{"formula": "Al2FeMn", "sg": "Cmcm", "case": "neutral Al_{Fe} defect, 32-atom supercell, elemental reference states", "xc": "r2SCAN", "remark": "doubtful", "defect formation enthalpy ΔHf [eV]": 0.07}